Computed values

We ran r²SCAN+rVV10 on antipolar orthorhombic Pbca HfO$_{2}$ (clamped to the polar phase's (001) plane at -3% biaxial strain, in its own lowest orientation) and found that its effective coordination number of Hf is 6.8, its mean bond length of Hf is 2.128 Å, its effective coordination number of O is 3.4 and its mean bond length of O is 2.125 Å.